{"formula": "Ba2LaRuO6", "sg": "P-1", "case": "biaxially strained by +0.5% in the (100) plane", "xc": "rev-vdW-DF2", "remark": "not the ground state; doubtful: the gap is so narrow that the bands may be crossed or inverted", "computed VBM–CBM gap [eV]": 0.11}
{"formula": "ZrMoC2", "sg": "R3m", "xc": "DFT (r2SCAN)", "enthalpy of formation [eV per atom]": -0.53}
{"formula": "double perovskite Sr2AlTaO6", "xc": "r2SCAN+D3(BJ)", "enthalpy of formation [eV per atom]": -3.43}
{"formula": "ordered SrCd2Al0.5In0.5Si", "sg": "C2", "case": "P = 1.5 GPa", "xc": "HISS", "volume per atom [A^3/atom]": 23.2}